According to SevenNet-l3i5 (machine-learned potential), the (001) surface of rock-salt HfN (space group Fm-3m) (9.0 Å film) has an E_surf of 1.33 J/m².
According to LAK, the (11-20) surface of In5As4Sb (space group R3m) (8.7 Å film) (remark: doubtful: it includes the strain energy of another functional's geometry) has an E_surf of 0.49 J/m².
At the PET-OMAD-S (machine-learned potential) level, the (0001) surface of hexagonal close-packed Ru (10.6 Å film) shows an E_surf of 2.77 J/m².
According to PET-OMat-S (machine-learned potential), the (0 1 0) surface of MoSi2C3 (space group No. 44) (19.3 Å film) has an E_surf of 1.59 J/m².
At the vdW-DF-cx level, the (111) surface of L12 Ni3Fe (space group Pm-3m) (4.1 Å film) (remark: doubtful: it includes the strain energy of another functional's geometry) shows an E_surf of 2.86 J/m².
At the DFT-PBEsol level, the (11-20) surface of LiRh (space group No. 187) (7.9 Å film) shows an E_surf of 1.72 J/m².
According to DFT-PBEsol, the (0 0 1) surface of lautite (CuAsS) (space group No. 62) (8.0 Å film) has an E_surf of 1.09 J/m².
According to MEAM (force field), the (1 1 1) surface of L12 AlFe3 (10.4 Å film) has an E_surf of 1.87 J/m².
According to PET-OMat-S (machine-learned potential), the (1 1 0) surface of bcc In (10.5 Å film) has an E_surf of 0.27 J/m². Experiment gives In (I4/mmm) a mean surface energy of 0.63 J/m² (generally measured just below melting point).
According to rigid-ion Morse (force field), the (0 1 0) surface of GeSiO4 (space group No. 65) (9.2 Å film) has an E_surf of 1.95 J/m².
At the PET-MAD-S 1.6+D3(BJ) (machine-learned potential) level, the (0 1 0) surface of Zn4S2SeTe (space group No. 8) (6.1 Å film) shows an E_surf of 0.59 J/m².
According to DFT-PBEsol, the (11-20) surface of LaAgF4 (space group No. 166) (8.3 Å film) has an E_surf of 0.42 J/m².
According to DFT-r2SCAN, the (0 0 1) surface of WIrO4 (space group No. 14) (5.2 Å film) has an E_surf of 0.86 J/m².
At the DFT-r2SCAN level, the (100) surface of PdAu3 (space group I4/mmm) (4.1 Å film) (remark: doubtful: it includes the strain energy of another functional's geometry) shows an E_surf of 1.22 J/m².
At the DFT-PBEsol level, the (1 1 0) surface of rock salt CsF (space group No. 225) (8.4 Å film) shows an E_surf of 0.25 J/m².
At the DFT-PBE level, the (0001) surface of Sc2O3 (space group P-3m1) (11.1 Å film) (remark: doubtful: it includes the strain energy of another functional's geometry) shows an E_surf of 0.39 J/m².
According to PET-MAD-S 1.6 (machine-learned potential), the (1 0 0) surface of cotunnite (PbCl2) (space group No. 62) (15.1 Å film) has an E_surf of 0.45 J/m².
At the DFT-PBE level, the (0 1 0) surface of AlInGa4P4As2 (space group No. 8) (17.8 Å film) (remark: doubtful: it includes the strain energy of another functional's geometry) shows an E_surf of 0.73 J/m².
At the DFT-PBE level, the (11-20) surface of SrCd2Sb2 (space group No. 164) (7.2 Å film) shows an E_surf of 0.45 J/m².
According to PBE+D3(BJ), the (1 0 0) surface of SrCa2F6 (space group No. 139) (3.9 Å film) (remark: doubtful: it includes the strain energy of another functional's geometry) has an E_surf of 0.66 J/m².
According to DFT-r2SCAN, the (110) surface of TiWAgCu2 (space group I4mm) (3.8 Å film) has an E_surf of 1.77 J/m².
At the DFT-PBE level, the (0 0 1) surface of rutile (TiO2) (8.9 Å film) shows an E_surf of 0.98 J/m². Measurements on TiO2 (rutile, P42/mnm) find a mean surface energy of 2.2 J/m² (anhydrous surface).
According to PET-MAD-S 1.6 (machine-learned potential), the (0 0 1) surface of galena (PbS) (14.6 Å film) has an E_surf of 0.26 J/m².
According to optB88-vdW, the (0 0 1) surface of AuGa (space group No. 62) (6.5 Å film) (remark: doubtful: it includes the strain energy of another functional's geometry) has an E_surf of 0.98 J/m².
According to DFT (LDA), the (1 1 0) surface of CsCl-type NiAl (18.2 Å film) (remark: doubtful: it includes the strain energy of another functional's geometry) has an E_surf of 2.02 J/m².
At the rSCAN level, the (1 1 0) surface of zinc blende BP (space group No. 216) (11.3 Å film) (remark: doubtful: it includes the strain energy of another functional's geometry) shows an E_surf of 2.10 J/m².
At the PW91 level, the (001) surface of rock-salt ScN (space group Fm-3m) (11.2 Å film) (remark: doubtful: it includes the strain energy of another functional's geometry) shows an E_surf of 1.17 J/m².
According to r²SCAN+D3(BJ)-ATM, the (10-10) surface of wurtzite InN (space group No. 186) (12.3 Å film) has an E_surf of 1.59 J/m².
At the PBE+D3(BJ)-ATM level, the (1 1 0) surface of rock salt KCl (20.3 Å film) shows an E_surf of 0.36 J/m². Experiment gives KCl (Fm-3m) a surface energy of 0.11 J/m² (298 K).
According to DFT-PBEsol, the (1 0 0) surface of GaAlAs2 (space group No. 31) (8.0 Å film) has an E_surf of 0.74 J/m².
At the DFT-PBEsol level, the (0001) surface of β-Si3N4 (5.8 Å film) shows an E_surf of 2.81 J/m². Experimentally, Si3N4 (phase not stated) has a mean surface energy of 1.8 J/m² (clean powder surface).
According to PET-OMAD-S (machine-learned potential), the (10-10) surface of Zr2CAl MAX phase (8.5 Å film) has an E_surf of 2.12 J/m².